Calculated properties

Compound, Symmetry, Functional, Result
Cd3PBrI2, Pm, PET-MAD-S 1.6+D3(BJ) (machine-learned potential), formation energy -0.72 eV/atom
MgLaScZrO, "Pmmm, #47", MACE-MPA-0 (machine-learned potential), highest zone-centre vibration of the computed cell 396.9 cm⁻¹